DFT results

cubic WPt12 (space group #204), (001)-oriented surface, 3.7 Å film by GAM => work function φ 5.2 eV
trigonal SnSi5 (space group #156), neutral hydrogen interstitial, 36-atom cell by DFT (r2SCAN) => maximum atomic displacement in the host lattice 0.591 angstrom
CsSrF3 (space group P4/mbm), neutral Sr-on-Cs antisite, 40-atom cell, from the pure elements by hybrid DFT (HSE06) (remark: doubtful: it includes the strain energy of another functional's geometry) => E_f 1.3 eV
Sc2Cu2Hf2AsS7 (space group Pmc21), far pair by DFT (r2SCAN) => shortest As–As distance 6.391 angstrom